DFT results

Compound  Space group  System  Functional  Theoretical energy band gap [eV]
(10$\bar{1}$0)-oriented rhombohedral Ag$_2$AlBa surface  R$\bar{3}$m  7.9 Å thick  hybrid DFT (HSE06)  0.00
(11$\bar{2}$0)-oriented trigonal BaBiHMg surface  P3m1  9.6 Å thick  DFT-PBEsol  1.27